A (101)-oriented slab of LaYAu4 (approximately 10 Å thick, with Pd on the outermost Au sites) was studied in r2SCAN, where its density of states within about 0.2 eV of the Fermi level equals 0.513 states/eV per atom.
LaRhSi in P213 was studied in r²SCAN+D3(BJ)+SOC, where its volume equals 21.4 Å³/atom.
Within PBEsol, ZnCuMo2O8 in P-1 is found to have an onset of strong absorption (10 per μm) of 2.304 eV, a reflectance at 589 nm of 26.30 %, a refractive index at 589 nm of 3.051, an extinction coefficient at 589 nm of 0.383, a refractive index at 193 nm of 2.039 and an extinction coefficient at 193 nm of 1.258.
A neutral missing Pd atom (site 3 of 4) in ZrPd9Sb2 in P4/mmm (supercell size: 24 atoms, reference: pure elements) was studied in rVV10 (remark: doubtful: it includes the strain energy of another functional's geometry), where its formation energy equals 0.68 eV.
Sc5Co2Ag in Fmmm was studied in vdW-DF, where its density of states within about 0.4 eV of the Fermi level equals 1.048 states/eV per atom.
Within HSE06, the (10-10) face of TiAl2 in P63/mmc (thickness t = 13.2 Å) is found to have a density of states within about 0.2 eV of the Fermi level of 0.320 states/eV per atom.
AgAuIn2Te8 in P-1 was studied in r2SCAN, where its volume equals 30.5 Å³/atom.
Within PBEsol, CoNi3 in P-6m2 is found to have a lattice constant a of 2.450 Å, a lattice constant c of 8.001 Å, a density of 9.381 g/cm³, a mean distance to the nearest neighbour of 2.437 Å and a shortest distance between two atoms of 2.433 Å.
Within WC, the (100) face of TiAl6 in C2/m (thickness t = 14.2 Å) is found to have a work function of 3.71 eV.
Cu8GaAl2 in P-1 was studied in HSE06, where its density of states within about 0.4 eV of the Fermi level equals 0.212 states/eV per atom.
Within HSE06, the (110) face of Ti4Mo in I4/m (thickness t = 10.1 Å) is found to have a theoretical band gap of 0.00 eV.
The (100) face of RuCo2Ni2 in C2/m (thickness t = 3.6 Å) was studied in r2SCAN, where its theoretical band gap equals 0.00 eV.